First-principles data

[HSE06@PBE] orthorhombic Si2N2O in Cmc2_1, -1% uniaxial strain along [001]: calculated smallest direct gap = 6.459 eV